Q: What does transition-state theory with Eckart tunneling on ωB97M-V//ωB97X-D3(BJ) give for the gas-phase abstraction Ni(EtCp)2 + CH3 → Ni(cyclo[C(CH2CH2)CHCHCHCH])(EtCp) + CH4 (remark: not checked against measurements; spin-contaminated)?
A: The log10 of the per-collision reaction probability at 100 °C in the high-pressure limit is -11.3, the log10 of the per-collision reaction probability at 200 °C in the high-pressure limit is -10.2, the log10 of the per-collision reaction probability at 300 °C in the high-pressure limit is -9.3 and the log10 of the per-collision reaction probability at 400 °C in the high-pressure limit is -8.6.

Q: What does DD-RSH-CAM give for the Ag_i defect in boron carbide (B4C) (Cm, no. 8) (remark: a lower state may be missing; a further charge may be stable; this method missed its lab check)?
A: The upper limit of the stable charge-state range is 1 e.

Q: What does HSE06 give for Co on Al's site in α-Al2O3 (R-3c) (net spin 2 μB at charge 0 and 3 μB at charge -1, in a metastable form at charge 0) (remark: a lower electronic state was found; such barriers missed their lab check, and real ones can be far lower)?
A: The Marcus hole-capture barrier, q = -1 is 0.28 eV.

Q: What does rev-vdW-DF2 on r2SCAN+rVV10 geometries give for Mn adatom on freestanding pristine h-BN monolayer, biaxially stretched by 6% (remark: the same calculation in r2SCAN+rVV10 missed its lab check)?
A: The Eb at the lowest-energy site, relative to the free atom (positive = bound) is 0.16 eV and the relative energy of the permeation transition state (reference: isolated atom) is 2.54 eV.